a vacancy-ordered double perovskite Cs₂SnCl₆(111) slab (17.9 Å film) was studied in HSE06@PBE, where its calculated band gap equals 4.14 eV. Measurements on bulk Cs2SnCl6 (vacancy-ordered double perovskite, Fm-3m) find a band gap of 3.9 eV.
Within LDA, a β-Si₃N₄(0001) slab (5.9 Å film) is found to have an ionization energy of 6.59 eV.
tetragonal KLaHf₂O₆ [I4̄2m, no. 121] was studied in r²SCAN, where its calculated widest gap near the Fermi level equals 4.571 eV and its calculated gap between filled and empty levels equals 4.571 eV.
KSnAs [P63mc] was studied in r²SCAN, where its formation energy equals -0.50 eV per atom.